We ran PBE on Al₂PAs (space group R3m, rhombohedral) and found that its lattice constant a is 3.971 Å, its lattice constant c is 19.46 Å, its density is 2.997 g/cm³ and its mean distance to the nearest neighbour is 2.410 Å. Measurements on unstrained TiC (Fm-3m) find a = 4.32 Å and a density of 4.92 g/cm³ (298 K). We ran PBEsol on cubic TiC (ε_biax = +3% in the (111) plane) and found that its lattice constant a is 4.355 Å, its density is 4.822 g/cm³, its mean distance to the nearest neighbour is 2.178 Å, its shortest distance from Ti to its first shell of neighbours is 2.178 Å, its longest distance from Ti to its first shell of neighbours is 2.178 Å and its strain normal to the (111) plane is -1.849 %. When VTiHf₂N₄ (space group P4mm, tetragonal) (under 8 GPa pressure) is calculated with r2SCAN, the lattice constant a is 3.071 Å, the lattice constant c is 8.680 Å, the density is 10.38 g/cm³, the mean distance to the nearest neighbour is 2.064 Å, the shortest distance from Hf to its first shell of neighbours is 2.067 Å and the longest distance from Hf to its first shell of neighbours is 2.338 Å. As measured, unstrained HgS (α, cinnabar, P3121) has a = 4.149, c = 9.495 Å. When cinnabar (HgS) (ε_biax = -3% in the (0001) plane) is calculated with PBE+D3(BJ) (remark: doubtful), the lattice constant a is 4.040 Å. When Al₂In₄N₃As₃ (space group P3m1, trigonal) is calculated with PBEsol, the lattice constant a is 3.767 Å, the lattice constant c is 18.96 Å, the density is 5.560 g/cm³ and the mean distance to the nearest neighbour is 2.287 Å. When Ni₅PdFeMn (space group Immm, orthorhombic) (ε_biax = +1.2% in the (010) plane) is calculated with PBEsol, the lattice constant a is 5.118 Å, the lattice constant b is 5.021 Å, the lattice constant c is 7.185 Å, the density is 9.186 g/cm³, the mean distance to the nearest neighbour is 2.510 Å and the shortest distance from Ni to its first shell of neighbours is 2.510 Å. When Ta4CrGe2Si (space group I4/mcm) is calculated with PBE, the lattice constant a is 10.07 Å and the lattice constant c is 4.959 Å. We ran PBE+U on BiV₃Cu₂O₈ (space group P-1, triclinic) and found that its lattice constant a is 5.997 Å, its lattice constant b is 6.481 Å and its lattice constant c is 8.767 Å. We ran PBE on InGa6Sb7 (space group R3m) and found that its lattice constant a is 4.443 Å, its lattice constant c is 76.08 Å, its density is 5.306 g/cm³ and its mean distance to the nearest neighbour is 2.702 Å. When CdZn3Se2Te2 (space group Pm) is calculated with PBEsol, the lattice constant a is 7.297 Å, the lattice constant b is 4.220 Å, the lattice constant c is 7.327 Å, the density is 5.638 g/cm³, the mean distance to the nearest neighbour is 2.511 Å and the β of the conventional cell is 109.6 °. When Sn₂CdPb₃S₆ (space group Cmmm, orthorhombic) (ε_biax = +0.75% in the (100) plane) is calculated with r2SCAN, the lattice constant a is 5.863 Å, the lattice constant b is 17.54 Å, the lattice constant c is 5.918 Å, the density is 6.350 g/cm³, the mean distance to the nearest neighbour is 2.816 Å and the shortest distance from Pb to its first shell of neighbours is 2.866 Å. We ran PBEsol on TiZrMn₂O₆ (space group R3, rhombohedral) and found that its lattice constant a is 5.239 Å, its lattice constant c is 14.14 Å, its density is 5.113 g/cm³ and its mean distance to the nearest neighbour is 1.986 Å.